First-principles data

According to DFT-LDA, CaHgBr$_2$ in R$\bar{3}$m, no. 166 (on the lattice of CaHgI2) has a calculated minimum direct band gap of 3.594 eV.